Simulation summary

DFT-LDA run on VNbSe2Te2 (space group P-6m2) finished: total magnetic moment per atom = 0.12 μB per atom
BEEF-vdW run on hexagonal Nb2AlN (space group P6_3/mmc), under biaxial strain of -2.4% in the (10-10) plane finished: electronic density of states near the Fermi level (within about 0.2 eV) = 0.288 states/eV per atom
TM run on monoclinic NaAlAs (space group C2/m) (remark: doubtful: it includes the strain energy of another functional's geometry) finished: formation enthalpy = -0.39 eV atom⁻¹
optPBE-vdW run on monoclinic Ru4PtNi (space group Cm), Cm-type order, 50% pairs of dissimilar atoms finished: electronic density of states near the Fermi level (within about 0.4 eV) = 1.207 states/eV per atom